DFT results

We ran PBEsol on HSE06 geometries on S on O's site next to Sn on Si's site in α-quartz SiO2 [P3221] (charge +1, spin 1/2, about C1 symmetry, nucleus: S with 1 Si at 2.17 Å and 1 Sn at 2.45 Å, part of the defect and with the most spin) and found that its e²Qq/h of ³³S is -23.8 MHz and its spin density integrated over the atom's Voronoi cell is 0.718 electrons.

When a pair made of a substitutional O dopant and a substitutional S dopant in diamond (C) (charge +1, spin 1/2, about Cs symmetry, nucleus: S with 3 C at 1.68 to 1.72 Å, part of the defect, 2.71 Å from the atom with the most spin) is calculated with DD-PBE0 on HSE06 geometries, the e²Qq/h of ³³S is 42.8 MHz and the spin density integrated over the atom's Voronoi cell is 0.021 electrons.